First-principles data

crystal  case  functional  remark  result
hydroxylated α-cristobalite SiO₂(101) (single silanols, 4.9 OH/nm²)  reaction In-O-H* + SiCl4 → In-O-SiCl3* + HCl (next cycle's ligand exchange; following O-H* + InMe3 → O-InMe2* + CH4 and then O-InMe2* + H2O → O-InMe(OH)* + CH4 and then O-InMe(OH)* + H2O → O-In(OH)2* + CH4; the grafted In is bonded to one O and one OH of the surface), simulation box cross-sectional area: 1.63 nm2  transition-state theory on rev-vdW-DF2//r2SCAN+rVV10  r2SCAN+rVV10 missed its lab check on barriers; a lower path may exist; other bonds change too; the starting surface has a lower form  log10(r/s⁻¹) per free site from the gas at 1 Torr and 100 °C 1.2; log10(r/s⁻¹) per free site from the gas at 1 Torr and 200 °C 1.1; log10(r/s⁻¹) per free site from the gas at 1 Torr and 300 °C 1.1; log10(r/s⁻¹) per free site from the gas at 1 Torr and 400 °C 1.1; log₁₀ of the barrier-crossing rate constant (s⁻¹) from an intermediate at 100 °C -0.6; log₁₀ of the barrier-crossing rate constant (s⁻¹) from an intermediate at 200 °C 2.1
hydroxylated monoclinic HfO₂(1̄11), with 2.3 terminal OH and 2.3 bridging OH per nm²  reaction O-H* + InCp → O-In* + CpH (first ligand exchange), simulation box cross-sectional area: 1.31 nm2  transition-state theory on rev-vdW-DF2//r2SCAN+rVV10  r2SCAN+rVV10 missed its lab check on barriers; other bonds change too  log10(r/s⁻¹) per free site from the gas at 1 Torr and 100 °C 2.8; log10(r/s⁻¹) per free site from the gas at 1 Torr and 200 °C 2.6; log10(r/s⁻¹) per free site from the gas at 1 Torr and 300 °C 2.5; log10(r/s⁻¹) per free site from the gas at 1 Torr and 400 °C 2.5; log_10 k(100 °C) for barrier crossing by the adsorbed reactant (k in s⁻¹) 5.8; log_10 k(200 °C) for barrier crossing by the adsorbed reactant (k in s⁻¹) 7.4